First-principles data

* ZnS [P6_3mc, no. 186]: r2SCAN calculated smallest direct gap 2.727 eV; vs expt.: ZnS (sphalerite, F-43m): band gap 3.7 eV (0 K)
* SrB2PtO6 [R-3]: TASK calculated smallest direct gap 3.093 eV
* C8H7SbS2 [P21]: N12 calculated smallest direct gap 0.842 eV
* ordered HfSi0.5Ge0.5O4 [Pmma, no. 51]: PBEsol (remark: doubtful: two programs disagree under PBEsol) calculated smallest direct gap 1.671 eV
* VNO2F6 [Cmmm, no. 65], pressure: 1 GPa: HSE06+D3 calculated smallest direct gap 5.116 eV
* ordered Zn0.5Cd0.5SiAs2 [I-4, no. 82]: HSE06 calculated smallest direct gap 1.708 eV
* SbICl6 [P-421m]: r2SCAN-L calculated smallest direct gap 0.678 eV
* BeCd3S4 [P-43m]: vdW-DF2 calculated smallest direct gap 1.315 eV